Within r²SCAN-L, NbAu4 in I4/m, #87 is found to have an average volume per atom of 17.8 Å3/atom.

Within r²SCAN+D3(BJ), CS2 in Cmce, #64 (+4.5% biaxial strain in the (010) plane) is found to have an average volume per atom of 26.9 Å3/atom.

Sr3Tl in P4/mmm, #123 was studied in HSE12s, where its average volume per atom equals 45.5 Å3/atom.

BeCd3S4 in I-42m, #121 was studied in PET-OMAD-S (machine-learned potential), where its average volume per atom equals 21.5 Å3/atom.

Within r2SCAN, PdNi2Si2 in I4/mmm, #139 (at 6 GPa) is found to have an average volume per atom of 12.5 Å3/atom.

Within PET-OMat-S+D3(BJ) (machine-learned potential), K2LiAg3V2O8 in P-4, #81 is found to have an average volume per atom of 14.7 Å3/atom.

Sc3ZnS in Cmcm, #63 was studied in HSE06, where its average volume per atom equals 20.1 Å3/atom.

Within PBEsol, SrCuSe2 in Cmcm, #63 is found to have an average volume per atom of 25.4 Å3/atom.